Calculated properties

We ran PBE on CoPtAl₂ (space group P4/mmm) (in the CoNiAl₂ lattice) and found that its net moment is 0.2 μB/atom.